Task: estimate the rev-vdW-DF2 result for the Y(C5H5)3 crystal (molecules joined by long bonds, space group P21/c, 8 formula units per primitive cell, hypothetical packing copied from the Ho analogue).
Answer: average yttrium–carbon bond length 2.717 Å, minimum intermolecular C–H distance 2.45 Å, shortest intermolecular H···H distance 2.07 Å, shortest intermolecular C···C distance 3.23 Å and minimum intermolecular Y–C distance 2.93 Å